Calculated properties

CGeSi₂ in No. 8 | RPBE | density of states within about 0.4 eV of the Fermi energy: 0.176 states/eV per atom
CoNiAl2 in P21, (100) surface, 9.1 Å film | DFT (PBE) | calculated energy band gap: 0.00 eV
Co₂Fe(112̄0) slab in No. 187, 4.9-Å-thick slab | DFT (r2SCAN) | magnetic moment: 2.23 Bohr magnetons per atom
MoSi₈TaTiV in No. 25 | WC | calculated energy band gap: 0.00 eV
Br₃Sb in No. 12, two-dimensional crystal, 1 layer thick | PBEsol+D3(BJ) | calculated energy band gap: 2.42 eV
NiPdSi₂(100) slab in No. 31, 8.5-Å-thick slab | DFT (PBEsol) | surface energy per unit area: 1.81 J/m²
Al₈InPb₃ in No. 164 | DFT-LDA | density of states within about 0.4 eV of the Fermi energy: 0.437 states/eV per atom
Mg₁₆NO₁₅ in No. 229 | DFT (PBE) | largest single-site spin moment (m_max): 0.768 μB
BInP₂(112̄0) slab in No. 160, 3.6-Å-thick slab | DFT (PBEsol) | mean NN distance: 2.036 Å | slab thickness d between the centres of the outermost atoms: 2.686 Å | minimum interatomic distance: 1.863 Å
AlAs₂Ga(010) slab in No. 8, 17.9-Å-thick slab | rVV10 (remark: doubtful: it includes the strain energy of another functional's geometry) | surface energy per unit area: 0.74 J/m²
chalcopyrite AgAlS₂(110) slab, 9.9-Å-thick slab | DFT (PBEsol) | mean NN distance: 2.285 Å | slab thickness d between the centres of the outermost atoms: 9.014 Å | minimum interatomic distance: 2.160 Å
defect chalcopyrite CdIn₂Se₄ in No. 82, Cdᵢ⁰, 35-atom host supercell, chemical potentials taken from the elemental phases | SevenNet-0 (machine-learned potential) | ΔE_f: -0.72 eV
K₃NdO₈P₂ in No. 11, V_O⁰ (site 6 of 6), calculated in a cell of 28 atoms | DFT (PBEsol) | average outward displacement of the defect's nearest neighbors: -0.135 Å | maximum host-atom displacement: 0.194 Å
B₃C₆N₂P in No. 1, S_N (site 2 of 2), on 1 of 8 sublattice sites | DFT (PBEsol) | substitutional energy: 4.28 eV
rock salt ClNa(110) slab, 10.0-Å-thick slab | HSE06@PBE | electron affinity: 1.74 eV; vs lab value: ClNa (Fm-3m): electron affinity 0.5 eV (single crystal, from Ag vacuum threshold minus Ag contact barrier, internal photoemission threshold)
Al₃Ga₃N₅P in No. 156 | DFT (r2SCAN) | length of lattice vector a: 3.248 Å | c-axis lattice parameter: 16.08 Å
hcp Zn in P63/mmc, (10-10) surface, 9.1 Å film | DFT (PBE) | mean NN distance: 2.626 Å | slab thickness d between the centres of the outermost atoms: 7.213 Å | minimum interatomic distance: 2.626 Å
Al₄As₂PSb in No. 25, S_P, on 1 of 4 sublattice sites | DFT (PBE) (remark: doubtful) | total magnetic moment per cell: 0.317 μB | largest single-site spin moment (m_max): 0.056 μB
Ge₂N₂O(010) slab in No. 36, 5.8-Å-thick slab | HSE06@PBE | electron affinity: 4.56 eV
AgCoSn₂(010) slab in No. 31, 20.7-Å-thick slab | WC | workfunction: 4.39 eV
HfN₆TiZr₄ in No. 8, S_N (site 3 of 6), on 1 of 18 sublattice sites | DFT (r2SCAN) | density of states within about 0.4 eV of the Fermi energy: 0.304 states/eV per atom
D03 AlFe₃(110) slab, 8.0-Å-thick slab | DFT-LDA | workfunction: 4.79 eV
Ge₄Si₇Sn₃ in No. 8 | WC (remark: doubtful: it includes the strain energy of another functional's geometry) | ΔE_f: 0.08 eV per atom
Ga₃In₂P₅ in No. 44 | DFT (PBE) | electron effective mass m*: 0.07 m_e